monoclinic PtO₂ (platinum dioxide) (#12), temperature: 300, grain: 20
functional: Boltzmann equation in r2SCAN
mean lattice thermal conductivity at 300 K by the Boltzmann equation in r2SCAN: 107.70 W/(m K)
mean width of the phonons, as a share of their frequency, at 300 K by the Boltzmann equation in r2SCAN: 0.2 %
share of the lattice thermal conductivity that is tunnelling between modes at 300 K by the Boltzmann equation in r2SCAN: 0.0 %
lattice thermal conductivity in r2SCAN at 300 K in grains of 20 nm: 12.0 W/(m K)